DFT results

r²SCAN gives MgLa3N in Pm-3m, cubic an atomic volume of 27.8 Å³/atom. r²SCAN predicts that IrLa6O12 in R-3, rhombohedral (remark: without scattering by spins) has a lattice thermal conductivity along the a axis at 300 K from the Boltzmann transport equation with r2SCAN of 3.72 W/m-K, a BTE-calculated b-direction phonon thermal conductivity κ_ph at 300 K in r2SCAN of 3.72 W/m-K, a κ_L,c(300 K) from DFT (r2SCAN) + phonon BTE of 4.65 W/m-K, a κ_L (avg., isotopically pure, 300 K, r2SCAN-BTE) of 4.03 W/m-K and a maximum directional lattice thermal conductivity at 300 K from the Boltzmann transport equation with r2SCAN of 4.65 W/m-K. r²SCAN+rVV10 gives Ba4AsSBr2 in P2/m an atomic volume of 35.7 Å³/atom. r²SCAN predicts that the (010) surface of TaLa2NaO6 in P21/c, monoclinic has a specific surface energy of 1.06 J/m². r²SCAN gives Pt5ZnAs in P4/mmm a 1/α at 30.4 nm (TDDFT) of 11.3 nm, a 1/α at 58.4 nm (TDDFT) of 5.9 nm, a reflectance at a wavelength of 30.4 nm from time-dependent density functional theory of 2.02 % and a reflectance at a wavelength of 58.4 nm from time-dependent density functional theory of 17.0 %. HSE06 gives SnInBr3 in R3c, rhombohedral a HSE06 Fermi surface complexity factor for electrons of 4.5, an effective mass m* of electrons along the axis of smallest mass from the HSE06 hybrid functional of 0.88 mₑ, an effective mass m* of electrons along the axis of largest mass from the HSE06 hybrid functional of 1.04 mₑ, a minimum vertical separation between the two lowest conduction bands near the CBM (HSE06) of 0.10 eV, an assured N_v*K* for electrons (HSE06) of 4.5 and an assured HSE06 electron DOS effective mass of 2.50 mₑ. r²SCAN gives BaCu2Ga in P63/mmc a density of 6.17 g/cm³, an energy above the convex hull of competing phases of 4 meV atom⁻¹, an atomisation energy per atom of 3.42 eV/atom and a DOS(E_F) of 0.48 per eV per atom. HSE06, on the structure from r²SCAN, of the electrons alone, at long wavelengths predicts that zincblende gallium arsenide has an optical birefringence from the HSE06 hybrid functional of 0.000 and a HSE06 refractive index of 3.296. In the lab, it shows a refractive index of 3.3 (298 K). HSE06, on the structure from r²SCAN, of the electrons alone, at long wavelengths predicts that lead nickel vanadate in I41cd, tetragonal has an optical index n of 2.196 and a Δn of 0.071. r²SCAN gives YNiAl3 in Pnma a density of 4.38 g/cm³, an atomisation energy per atom of 4.54 eV/atom and a DOS(E_F) of 0.371 per eV per atom. Meep, on r²SCAN predicts that Al4Ta2C5 in R-3m, rhombohedral has a WGP extinction ratio at 365 nm of 16.7 dB and a TM transmittance of the wire-grid polarizer at 365 nm of 71 %. Boltzmann equation in r²SCAN gives Y4Zr3O12 in P-1 an off-diagonal share of the lattice thermal conductivity at 300 K from r2SCAN Boltzmann transport of 9.15 %, an anisotropy factor κ_lat(max)/κ_lat(min) at T = 300 K from the BTE with the r2SCAN meta-GGA of 1.37, a smallest principal value of the lattice thermal conductivity tensor at 300 K from the Boltzmann transport equation with r²SCAN of 5.37 W/m-K, a ⟨Γ/ω⟩ (phonon BTE, r2SCAN, 300 K) of 2.10 %, a Tr(κ_L)/3 at 300 K from DFT (r2SCAN) and the Boltzmann transport equation of 6.37 W/m-K and a mean phonon thermal conductivity κ_ph at 300 K and 20 nm grain size calculated with the r2SCAN functional of 2.74 W/m-K.